With r2SCAN, we obtain for Ba-doped Pbcn Hf0.75Zr0.25O2 (3.12 cat.% Ba) with compensating O vacancies on 1.56% of O sites (relaxed lattice parameters and positions (zero stress), one Hf23Zr8BaO63 SQS, no configurational averaging) (remark: not checked against measurements) a relative energy (polar Pca2_1 phase = 0) of 38.5 meV per formula unit.
Calculations on ZrO2 with the monoclinic P21/c structure, Tm acceptors on 12.5% of the cation sublattice, O-site vacancies (3.12%) providing charge compensation (relaxed lattice parameters and positions (zero stress), one Zr28Tm4O62 SQS, no configurational averaging) with PBEsol (remark: not checked against measurements) yield a relative energy (polar Pca2_1 phase = 0) of -34.8 meV per formula unit.
With r2SCAN, we obtain for ZrO2 (monoclinic, P21/c) with anion-site fractions of 3.12% N and 3.12% Cl (no external stress, supercell composition Zr32O60N2Cl2) (remark: not checked against measurements) a relative energy (polar Pca2_1 phase = 0) of -59.8 meV per formula unit.
With r2SCAN+rVV10, we obtain for non-polar orthorhombic (Pbcn) HfO2 with S on 6.25% of the anion sites (no external stress, supercell composition Hf32O60S4) (remark: not checked against measurements) a relative energy (polar Pca2_1 phase = 0) of 10.1 meV per formula unit.
With PBEsol, we obtain for the tetragonal (P42/nmc) phase of Hf0.75Zr0.25O2 doped with Ga on 6.25% of cation sites, with 1.56% of the O sites vacant for charge compensation (relaxed lattice parameters and positions (zero stress), one Hf23Zr7Ga2O63 SQS, no configurational averaging) (remark: the same calculation in r2SCAN+rVV10 missed its lab check; the tetragonal cell is distorted, and is tetragonal only on average) a relative energy (polar Pca2_1 phase = 0) of 11.9 meV per formula unit.
Calculations on lanthanum and phosphorus co-doped tetragonal-phase Hf0.5Zr0.5O2 (P42/nmc), at 3.12% and 3.12% of cation sites, respectively (relaxed lattice parameters and positions (zero stress), one Hf15Zr15LaPO64 SQS, no configurational averaging) with r2SCAN (remark: the same calculation in r2SCAN+rVV10 missed its lab check; the tetragonal cell has distorted in this method) yield a relative energy (polar Pca2_1 phase = 0) of -22.2 meV per formula unit.
With r2SCAN+rVV10, we obtain for Al,Mo:Hf0.5Zr0.5O2, orthorhombic Pbcn, 12.5% Al + 6.25% Mo on cation sites (relaxed lattice parameters and positions (zero stress), one Hf13Zr13Al4Mo2O64 SQS, no configurational averaging) (remark: not checked against measurements) a relative energy (polar Pca2_1 phase = 0) of 2.2 meV per formula unit.
Calculations on antipolar orthorhombic (Pbca) Hf0.5Zr0.5O2 with N on 3.12% of the anion sites and F on 3.12% of the anion sites (relaxed lattice parameters and positions (zero stress), one Hf16Zr16O60N2F2 SQS, no configurational averaging) with HSE06 on r2SCAN+rVV10 geometries (remark: not checked against measurements) yield a relative energy (polar Pca2_1 phase = 0) of -9.4 meV per formula unit.
With r2SCAN+rVV10, we obtain for Sc,V:HfO2, orthorhombic Pbcn, 9.38% Sc + 9.38% V on cation sites (relaxed lattice parameters and positions (zero stress), one Hf26Sc3V3O64 SQS, no configurational averaging) (remark: not checked against measurements) a relative energy (polar Pca2_1 phase = 0) of 22.9 meV per formula unit.
With PBEsol, we obtain for the tetragonal (P42/nmc) phase of Hf0.25Zr0.75O2 doped with Al on 12.5% of cation sites, with 3.12% of the O sites vacant for charge compensation (relaxed lattice parameters and positions (zero stress), one Zr21Hf7Al4O62 SQS, no configurational averaging) (remark: the same calculation in r2SCAN+rVV10 missed its lab check; a more distorted form of the stress-free polar phase is lower; the tetragonal cell is distorted, and is tetragonal only on average) a relative energy (polar Pca2_1 phase = 0) of -55.5 meV per formula unit.
Calculations on non-polar orthorhombic (Pbcn) HfO2 with Y on 6.25% of the cation sites and H on 3.12% of the anion sites (stress-free, one quasi-random Hf30Y2O62H2 cell) with r2SCAN+rVV10 (remark: not checked against measurements) yield a relative energy (polar Pca2_1 phase = 0) of 82.5 meV per formula unit.
With PBEsol, we obtain for antipolar orthorhombic (Pbca) Hf0.25Zr0.75O2 with Mg on 3.12% of the cation sites and compensating vacancies on 1.56% of the O sites (stress-free, one quasi-random Zr24Hf7MgO63 cell) (remark: not checked against measurements) a relative energy (polar Pca2_1 phase = 0) of -9.8 meV per formula unit.
Calculations on Si-doped monoclinic Hf0.75Zr0.25O2 (P21/c) with 3.12% of cation sites substituted (relaxed lattice parameters and positions (zero stress), one Hf23Zr8SiO64 SQS, no configurational averaging) with r2SCAN (remark: not checked against measurements) yield a relative energy (polar Pca2_1 phase = 0) of -56.1 meV per formula unit.
With r2SCAN+rVV10, we obtain for antipolar orthorhombic (Pbca) HfO2 with Ca on 6.25% of the cation sites and W on 6.25% of the cation sites (stress-free, one quasi-random Hf28Ca2W2O64 cell) (remark: not checked against measurements) a relative energy (polar Pca2_1 phase = 0) of -17.6 meV per formula unit.
Calculations on P21/c Hf0.5Zr0.5O2 with 3.12% of the cations replaced by Ca and 3.12% by W (relaxed lattice parameters and positions (zero stress), one Hf15Zr15CaWO64 SQS, no configurational averaging) with r2SCAN+rVV10 (remark: not checked against measurements) yield a relative energy (polar Pca2_1 phase = 0) of -33.0 meV per formula unit.
With r2SCAN, we obtain for ZrO2 in the monoclinic P21/c phase, anion-doped with S on 6.25% of anion sites (no external stress, supercell composition Zr32O60S4) (remark: not checked against measurements) a relative energy (polar Pca2_1 phase = 0) of -67.8 meV per formula unit.
Calculations on ZrO2 in the antipolar Pbca structure, dual-substituted on the cation sublattice with 9.38% Sc and 9.38% V (relaxed lattice parameters and positions (zero stress), one Zr26Sc3V3O64 SQS, no configurational averaging) with r2SCAN (remark: not checked against measurements) yield a relative energy (polar Pca2_1 phase = 0) of 29.4 meV per formula unit.
With LDA, we obtain for Hf0.5Zr0.5O2 in the antipolar Pbca structure, dual-substituted on the cation sublattice with 3.12% Ge and 3.12% Ti (relaxed lattice parameters and positions (zero stress), one Hf15Zr15GeTiO64 SQS, no configurational averaging) (remark: not checked against measurements) a relative energy (polar Pca2_1 phase = 0) of -7.3 meV per formula unit.
With LDA, we obtain for antipolar o-ZrO2 (Pbca) doped with 3.12 cat.% Y and with Cl on 1.56% of the anion sites (relaxed lattice parameters and positions (zero stress), one Zr31YO63Cl SQS, no configurational averaging) (remark: not checked against measurements) a relative energy (polar Pca2_1 phase = 0) of -15.1 meV per formula unit.
With r2SCAN, we obtain for P21/c HfO2 with 6.25% of the cations replaced by Y and 3.12% by Mo (relaxed lattice parameters and positions (zero stress), one Hf29Y2MoO64 SQS, no configurational averaging) (remark: not checked against measurements) a relative energy (polar Pca2_1 phase = 0) of -51.9 meV per formula unit.
Calculations on monoclinic (P21/c) ZrO2 with Al on 12.5% of the cation sites and compensating vacancies on 3.12% of the O sites, with the dopants filling adjacent cation planes in turn, normal to the polar phase's b axis (stress-free, Zr28Al4O62 cell) with PBEsol (remark: not checked against measurements; the polar phase is strongly distorted; the monoclinic phase is strongly distorted) yield a relative energy (polar Pca2_1 phase = 0) of -47.6 meV per formula unit.
Calculations on non-polar orthorhombic (Pbcn) HfO2 with Ba on 6.25% of the cation sites and Mo on 6.25% of the cation sites (stress-free, one quasi-random Hf28Ba2Mo2O64 cell) with r2SCAN+rVV10 (remark: not checked against measurements) yield a relative energy (polar Pca2_1 phase = 0) of 9.3 meV per formula unit.
Calculations on P21/c Hf0.5Zr0.5O2 with 6.25% of the cations replaced by Al and 3.12% by W (relaxed lattice parameters and positions (zero stress), one Zr15Hf14Al2WO64 SQS, no configurational averaging) with PBEsol (remark: not checked against measurements) yield a relative energy (polar Pca2_1 phase = 0) of -49.8 meV per formula unit.